DFT results

According to DFT-HSE06, FeMoF₆ (P2/c, #13) has a calculated least direct gap of 1.32 eV, a density of 2.92 g/cm³ and an energy above competing phases of 19 meV/atom.

At the DFT-HSE06 level, PbRuTeO₆ (P-31c, #163) shows a calculated least direct gap of 2.01 eV.

According to DFT-HSE06, Al₃Sn₂F₁₇ (P-1, #2) has a calculated least direct gap of 6.57 eV.

According to DFT-HSE06, Tl₂BaTe₂O₈ (R-3m, #166) has a calculated least direct gap of 3.71 eV.

According to DFT-HSE06, Cs3Li2I5 (Pnma) has a calculated least direct gap of 4.70 eV and a calculated band gap with spin-orbit coupling of 4.44 eV.

According to DFT-HSE06, AlAsO4 (Cmmm) has a calculated least direct gap of 3.62 eV.

According to r²SCAN+U, SrCo₂GeO₆ (P-1, #2) has a calculated least direct gap of 2.80 eV.

According to r²SCAN+U, Cu5FeSc6O13 (P-6m2) has a calculated least direct gap of 1.52 eV.

According to DFT-r2SCAN, Mg₂ZrO₄ (P-4m2, #115) has a calculated least direct gap of 3.75 eV.

According to DFT-r2SCAN, CsNa₂YBi₂ (Pmc2₁, #26) has a calculated least direct gap of 1.16 eV.

At the DFT-r2SCAN level, SrIrO4 (P-1) shows a calculated least direct gap of 0.94 eV.

At the DFT-HSE06 level, TmHf₃O₃N₃ (I2₁3, #199) (remark: 4f levels left out) shows a calculated least direct gap of 4.12 eV.

At the DFT-HSE06 level, Cs₂BaTe₂ (Ibam, #72) shows a calculated least direct gap of 2.97 eV.

According to r²SCANh, K₇PbBi₂B₁₅O₃₀ (R32, #155) has a calculated least direct gap of 4.53 eV, a calculated band gap with spin-orbit coupling of 3.79 eV, a density of 3.26 g/cm³ and an energy above competing phases of 21 meV/atom.

At the r²SCAN0 level, trilithium hexafluoroaluminate (P-3c1, #165) shows a calculated least direct gap of 12.18 eV, a density of 2.91 g/cm³ and an energy above competing phases of -19 meV/atom.

According to DFT-HSE06, PbSn₃Te₄ (Pm-3m, #221) has a calculated least direct gap of 0.21 eV.

At the DFT-HSE06 level, strontium orthogermanate (P2₁/c, #14) shows a calculated least direct gap of 5.52 eV.

At the r²SCAN+rVV10 level, ilmenite TiSnO₃ shows a calculated least direct gap of 1.61 eV.

At the DFT-r2SCAN level, SrLa₂ZnO₅ (P4/ncc, #130) shows a calculated least direct gap of 3.99 eV.

According to DFT-r2SCAN, Ca2La2O5 (C2/m) has a calculated least direct gap of 4.39 eV.

According to DFT-HSE06, GeV₂S₄ (Fd-3m, #227) has a calculated least direct gap of 0.33 eV.

At the r²SCAN+rVV10 level, ZrRu₂O₇ (P2₁/c, #14) shows a calculated least direct gap of 0.44 eV.

According to HSE06+D3, Bi₂ZnFeTe₅ (P-3m1, #164) has a calculated least direct gap of 1.03 eV and a density of 7.50 g/cm³.

According to DFT-HSE06, CuNb2Br2F12 (P-1) has a calculated least direct gap of 2.88 eV.